Calculated properties

intermetallic Zr3Co2AuAl3 [P-62m] / DFT-r2SCAN / electric field gradient V_zz at Au: 27.9 ×10²¹ V/m² / asymmetry parameter η of the Au EFG tensor: 0.00 / magnitude of C_Q(Au): 369 MHz / highest nuclear quadrupole resonance frequency of gold: 185 MHz
intermetallic Mg3HfPt12 [P4/mmm] / DFT-r2SCAN / electric field gradient V_zz at Hf: -2.06 ×10²¹ V/m² / magnitude of C_Q(Hf): 168 MHz / highest nuclear quadrupole resonance frequency of hafnium: 36.0 MHz
intermetallic Sc2Pd5Pt [Pbam] / DFT-r2SCAN / electric field gradient V_zz at Pt: -15.0 ×10²¹ V/m² / asymmetry parameter η of the Pt EFG tensor: 0.11
intermetallic SrPdPtAl2 [P4/nmm] / DFT-r2SCAN / electric field gradient V_zz at Pt: -5.29 ×10²¹ V/m² / asymmetry parameter η of the Pt EFG tensor: 0.00
lanthanum magnesium nitride La6Mg3N [R-3m] / DFT-r2SCAN / electric field gradient V_zz at Mg: 0.70 ×10²¹ V/m² / asymmetry parameter η of the Mg EFG tensor: 0.87 / magnitude of C_Q(Mg): 3.37 MHz / highest nuclear quadrupole resonance frequency of magnesium: 0.911 MHz
intermetallic Ir2VIn [P4/mmm] / DFT-r2SCAN / electric field gradient V_zz at Ir: 12.5 ×10²¹ V/m² / asymmetry parameter η of the Ir EFG tensor: 0.22 / magnitude of C_Q(Ir): 248 MHz / highest nuclear quadrupole resonance frequency of iridium: 125 MHz
Pd2PtSn4 [C2/m] / DFT-r2SCAN / electric field gradient V_zz at Pt: 14.7 ×10²¹ V/m² / asymmetry parameter η of the Pt EFG tensor: 0.43
HfZr2Au4Sn4 [I-42m] / DFT-r2SCAN / electric field gradient V_zz at Au: 6.18 ×10²¹ V/m² / asymmetry parameter η of the Au EFG tensor: 0.49 / magnitude of C_Q(Au): 81.8 MHz / highest nuclear quadrupole resonance frequency of gold: 42.5 MHz
cesium gold uranium telluride CsAuUTe3 [Cmcm] / r²SCAN+rVV10 / electric field gradient V_zz at Au: -5.00 ×10²¹ V/m² / asymmetry parameter η of the Au EFG tensor: 0.15
intermetallic MnNi14Ir [Amm2] / DFT-r2SCAN / electric field gradient V_zz at Ir: 1.55 ×10²¹ V/m² / asymmetry parameter η of the Ir EFG tensor: 0.30
copper mercury fluoride CuHgF4 [I4/mcm] / r²SCAN+U / electric field gradient V_zz at Hg: 3.84 ×10²¹ V/m² / asymmetry parameter η of the Hg EFG tensor: 0.00
intermetallic CaAuZn2Al [Imm2] / DFT-r2SCAN / electric field gradient V_zz at Au: -10.3 ×10²¹ V/m² / asymmetry parameter η of the Au EFG tensor: 0.36